Simulation summary

| crystal | symmetry | case | theory | E_vac − E_F [eV] |
|---|---|---|---|---|
| Ca5Sb3 (0001) surface | P63/mcm, no. 193 | top layer 2 Ca, then Ca3Sb3 | r2SCAN+rVV10 | 2.82 |
| Ba2LaGeSe5 | Cmc21 | (001) surface, ending in Se over Ba | r2SCAN+rVV10 | 4.44 |
| La16Ni8O33 | I-4 | (001) surface, ending in 4 O over 4 La, O and Ni4O4 | r²SCAN | 3.20 |
| NiIrO4 | Cmmm | (100) surface, ending in O over NiIrO2 | r²SCAN | 6.82 |